Simulation summary

HBr-modified a-InGaZnO₄ (1.7 HBr per nm² added to the bare surface), recoil ejection of Br from the surface, 1.16 nm² slab at 0 K, Br launched along the outward normal from 0.52 Å below the top atom, 1 bond to substrate Ga by r²SCAN+rVV10 on r²SCAN geometries (remark: not checked against measurements; a learned potential made the glass) => energy cost of removing a neutral bromine atom with all atomic positions fixed 4.08 eV
reaction Sc(Me-amd)Cp2* → Sc(CH3NC(CH3)NCH2)Cp2* + H* on Al/Sc-terminated Al3Sc(111) precovered with 10.3 Sc per nm², 2.03 nm² cell, Me-amd: N,N'-dimethylacetamidinate by RPBE//rev-vdW-DF2 (remark: further bonds break past the saddle) => TS energy vs. gas-phase reactant -1.13 eV
a Ge dangling bond (backed by three O) with added O near the interface of GeO2 on Ge(001), 3.6 Å into the amorphous GeO2 from interface 2 by HSE06 (remark: one site in one model; the site was built around H, so may be tight; a lower structure may be missing; the passivant also bonds to other atoms; its rebonding leaves an atom further out short of a bond; not checked against measurements) => binding energy of O relative to a free O atom (positive if bound), charge state -1 before and after binding 5.32 eV, dissociation energy to release a free O atom with the Fermi level at the CBM of Ge (positive if bound) 5.32 eV
reaction Al(CH3CH(CH2)CH3)2(Cp)* → Al(CH3CH(CH2)CH3)2* + (Cp)* on Al/Cu-terminated θ-CuAl2(101) by rev-vdW-DF2 (remark: this method missed its lab check; only an estimate, as no saddle converged) => activation energy from the adsorbed reactant 0.43 eV, TS energy vs. gas-phase reactant -1.00 eV
HfSiO4 in I41/amd, Mn on Hf's site, charge -1, spin 2, about C2v symmetry, nucleus: O with 1 Si at 1.64 Å, 1 Mn at 1.97 Å and 1 Hf at 2.28 Å, 1.97 Å from the atom with the most spin, mean of 2 alike by PBEsol on HSE06 geometries => ¹⁷O isotropic hyperfine coupling constant 2.74 MHz, ¹⁷O dipolar hyperfine coupling T (A∥ = a_iso + 2T) 1.19 MHz, net spin within the atom's Voronoi cell 0.011 electrons
the reaction Ru(cymene)(chd)* → Ru(cyclo[CH2CHCHCHCHCH])(cymene)* + H* on Ru(10-15) precovered with 5.9 CO per nm², 1.69 nm² cell, chd: 1,3-cyclohexadiene, cymene: p-cymene by harmonic transition-state theory on optB88-vdW//rev-vdW-DF2 (remark: the same calculation in rev-vdW-DF2 missed its lab check on clean surfaces' barriers; the barrier may be too high, as the path starts above the reactants' lowest state; any barrier to entering the layer is left out; may be too fast, as any rise to the separated fragments isn't counted) => log10(sr) at 300 °C, with sr the reactive sticking coefficient without blocking by the layer 0.0
ceria (cerium dioxide), interstitial silver (Agᵢ) by DD-RSH-CAM (remark: a lower state may be missing; less sure for a partly filled d or f shell; r2SCAN misplaces the host's 4f levels; a charge may not be stable; this method missed its lab check) => (3+/2+) defect level above the top of the valence band 1.12 eV, (3+/2+) defect level below the bottom of the conduction band 4.02 eV, (2+/+) defect level above the top of the valence band 1.19 eV, (2+/+) defect level below the bottom of the conduction band 3.94 eV
HfN (hafnium nitride) in Fm3̄m, substitutional gallium impurity at the nitrogen site (Ga(N)) by optB86b-vdW on r²SCAN geometries (remark: not checked against measurements) => solution energy of Ga relative to bulk Ga and N₂ 6.88 eV
monoclinic hafnia in P2₁/c, carbon–niobium defect pair (C(O)–Nb(Hf)), charge 0, spin 1/2, on the O site with 4 Hf at a mean 2.20 Å, about C1 symmetry, nucleus: Nb with 6 O at 1.95 to 2.30 Å and 1 C at 2.00 Å, part of the defect, 2.0 Å from the atom with the most spin by HSE06 (remark: transition-metal guests' couplings missed their lab check; this charge is never the stable one) => isotropic hyperfine parameter a(⁹³Nb) -35.9 MHz, dipolar ⁹³Nb hyperfine coupling T (A∥ = A_iso + 2T) 5.79 MHz
amorphous indium-zinc oxide (2:1 In:Zn), Zn atom (bonded to 4 O; 3.97 Å from the defect) at an O vacancy holding one H (charge -1; as H on metal; the missing O was bonded to 3 In; nearest metals In at 1.7 Å, In at 2.3 Å, In at 2.5 Å, In at 3.0 Å and In at 3.0 Å) by r2SCAN (remark: not checked against measurements; a learned potential made the glass; the structure isn't a minimum in HSE06; it may ionize in a larger cell; metals trap two of the electrons, and in HSE06 such forms are almost never as stable as charge +1; without the cell's charged background, about 0.2 eV higher per unit of positive charge; with the core hole its sign may differ) => ΔEB(Zn 1s, initial state) with respect to the pristine-film Zn average -0.05 eV, initial-state Zn 1s core-level shift (CLS) from the same atom's binding energy in the pristine structure 0.07 eV
pre-reaction complex of the gas-phase protolysis Ta(CH₃O)₄(NH₂) + NH₃ → Ta(CH₃O)₃(NH₂)₂ + CH₃OH, singlet state by ωB97X-D3(BJ) => S − ΣS(free reactants) at 298 K, 1 bar -153.9 J/(mol K), total Hirshfeld charge of the reactant 1 fragment -0.24 e
ordered PbZr₀.₅Ti₀.₅O₃ in R3m, substitutional iridium impurity at the lead site (Ir(Pb)), 3a site, 9-fold coordinated by O, average neighbour distance 2.77 Å, at the chemical potentials giving the lowest formation energy, μ_Ir = 0 eV and μ_Pb = -0.98 eV referenced to the elements by r²SCAN with HSE06 band edges (remark: a lower state may be missing; not checked against measurements) => E_f(q = +4, EF = E_VBM) -1.82 eV, E_f(q = +3, EF = E_VBM) -0.94 eV, E_f(q = +2, EF = E_VBM) -0.17 eV, E_f(q = +1, EF = E_VBM) 1.16 eV, E_f(q = 0, EF = E_VBM) 2.64 eV, E_f(q = -1, EF = E_VBM) 4.45 eV
Si₃N₄ (amorphous, surface F: 4.3 nm⁻², surface NH: 4.3 nm⁻²), etch step (*N)SiF3 + CF4(g) → *N(CF3) + SiF4(g) (CF4 breaking the last Si-N back bond; once the site has reacted with 2 HF), reaction site: Si, initial bonds to F: 1.57, 1.58 and 1.58 Å, to N: 1.67 Å, bond broken: 1.67 Å, cell area: 1.16 nm² by HSE06-D3(BJ)//r²SCAN+rVV10 (remark: r2SCAN+rVV10 missed its lab check on barriers; a structure isn't fully relaxed; its edge-sharing tetrahedra may be unusually reactive; its electronic state is in doubt; one patch of a glass that a learned potential made; one site of one small amorphous model; the surface is metastable, as it has a lower form) => intrinsic activation barrier (referenced to the adsorbed reactants) 4.04 eV, E(TS) − E(separated reactants) 3.78 eV, reverse barrier from the adsorbed products 4.50 eV, maximum energy increase from any state to any later state along the reaction path, counting desorption 4.04 eV
gas-phase ligand-exchange reaction WO₂Cl₂ + BBr₃ → WO₂BrCl + BBr₂Cl by transition-state theory with Eckart tunneling on ωB97M-V//ωB97X-D3(BJ) (remark: not checked against measurements) => log10 k at 100 °C (high-pressure limit, k in cm³ molecule⁻¹ s⁻¹) -19.9, log10 k at 200 °C (high-pressure limit, k in cm³ molecule⁻¹ s⁻¹) -19.0, log10 k at 300 °C (high-pressure limit, k in cm³ molecule⁻¹ s⁻¹) -18.3, log10 k at 400 °C (high-pressure limit, k in cm³ molecule⁻¹ s⁻¹) -17.9
InF3(01-12), ligand transfer F* + SiCl3(CH3) → Cl* + SiFCl2(CH3), which hands Cl to a top In atom (originally bonded to 6 F), 1.17 nm² cell by r²SCAN+rVV10 (remark: this method missed its lab check on barriers) => ΔE‡ relative to the adsorbed state 0.35 eV, energy of the transition state relative to the isolated reactants -0.22 eV, reverse barrier from the adsorbed products 0.94 eV
Ge(111), with one H on each top Ge atom, etch step (*Ge)3Ge(NH2) + HF(g) → (*Ge)2GeF(NH2) + *GeH (HF breaking the Ge-Ge back bond), 1.25 nm² cell by ωB97M-V//r²SCAN+rVV10 (remark: r2SCAN+rVV10 missed its lab check on barriers; a higher saddle may lie on the way; a lower path may exist) => ΔE‡ relative to the adsorbed state 2.48 eV, energy of the transition state relative to the isolated reactants 1.88 eV, reverse activation barrier, Ea,rev 1.49 eV
clean GaN (101̄0), reaction NH3(g) → NH2* + H* (dissociative adsorption; NH2 goes to the B atom and H to the N atom) at two bonded surface atoms (bare B and bare N), lateral cell area of 1.32 nm² by RPBE//r²SCAN+rVV10 (remark: not checked against measurements) => energy of reaction, from isolated reactants to product -0.58 eV
clean (111) surface of aluminum, band of the antisymmetric deformation of CH3 bonded to N (4 modes per cell) at the reacting site after the step SiMe3(NMe2) → SiMe3* + NMe2*, A_cell = 1.1 nm² by r²SCAN+rVV10 (remark: not checked against measurements; the product may have lower forms) => integrated IR absorption intensity per cell, polarised along the surface normal 4.2 km/mol
TiSi (titanium monosilicide) in Pnma, niobium diffusing interstitially, setting with b shortest and a longest by r2SCAN => net atomic charge of Nb from Bader analysis, lowest-energy state 0.91 e, local magnetic moment on Nb in the most stable configuration 0.01 μB, ΔV_rel (ground state) 25.6 Å^3, nearest niobium-silicon separation in the lowest-energy state 2.58 Å, nearest niobium-titanium separation in the lowest-energy state 3.20 Å
atomic Cl adsorbed on Co/Si-terminated CoSi(100) precovered with 4.3 PF3 per nm², 1.17 nm² cell by rev-vdW-DF2 => total net Bader charge summed over the adsorbate atoms -0.62 e, adsorption-induced work function shift Δφ 0.03 eV, highest-frequency harmonic mode of the adsorbate 263 1/cm
N on O's site with added H near the interface of amorphous Al2O3 on ZnO(11-20), depth in ZnO = 2.3 Å, relative to interface 1 by HSE06 (remark: one site in one model; shallow levels aren't counted; the passivant doesn't stay bonded at the defect; a more oxidized form may be more stable) => equilibrium charge state with EF = E_VBM of ZnO 4 e, equilibrium charge state with EF at the conduction band edge of ZnO 0.00 e
a Si dangling bond (backed by three C) with added Br near the interface of SiO2 on the polar faces of 4H-SiC, 0.8 Å into the 4H-SiC from interface 1, the Si face, (0001), of 4H-SiC against SiO2 by HISS (remark: one site in one model; the site was built around H, so may be tight; a lower structure may be missing; its depth differs with its charge; not checked against measurements) => binding energy of Br relative to a free Br atom (positive if bound), charge state 0 before and after binding 1.81 eV, binding energy relative to an isolated Br atom (positive if bound) with the Fermi level at the 4H-SiC valence band maximum -0.19 eV, energy released on binding a free Br atom with the Fermi level in the middle of the 4H-SiC band gap 1.65 eV, BE w.r.t. free Br atom (positive = bound, EF at 4H-SiC CB edge) 1.67 eV
intermediate in the aqueous oxidation of the Si-Si bond of Si(OH)2-Si on an edge of a ten-atom cage cut from silicon and capped with H, as on a (100) face (a cluster model of silicon) by H2SO5, 3 further explicit waters, etchant at 1 mol/L, its parts already together, multistep oxidation; at this point: adduct by B3LYP-D4/C-PCM => Si-Si bond distance (bond to the leaving group) 2.352 Å
B-niobium(V) oxide, substitutional nickel impurity at the niobium site (Ni(Nb)) by r2SCAN (remark: this charge state isn't settled) => shortest Ni–O separation, defect charge +5 1.77 Å, off-center displacement of Ni (charge state +5) 0.53 Å, shortest Ni–O separation, defect charge +4 1.77 Å, off-center displacement of Ni (charge state +4) 0.57 Å, shortest Ni–O separation, defect charge +3 1.80 Å, off-center displacement of Ni (charge state +3) 0.52 Å